Simulation summary

At the r²SCAN level, NbW3Mo4 (Pmmm) shows an unscreened Drude plasma frequency ħω_p of 7.34 eV, a minimum principal-axis bare plasma energy ħω_p,min of 7.25 eV, a lowest plasmon frequency of 15.28 eV, a quasi-static Q_LSPR (−ε_1/ε_2) at 633 nm of 0.07, a solar absorptance α_s (opaque) of 36 % and a visible light transmittance of a 10 nm film of 18 %.
At the r2SCAN+rVV10 shifted to the HSE06 gap level, orthorhombic plutonium triiodide (PuI₃) (No. 63) shows a static refractive index n(0) of 2.30, a high-frequency dielectric constant of 5.29, a real refractive index (589 nm) of 2.61, a double refraction at long wavelengths of 0.183, an optical anisotropy Δn (589 nm) of 0.371 and a photon energy at which the direct absorption coefficient reaches 1 μm⁻¹ of 2.01 eV.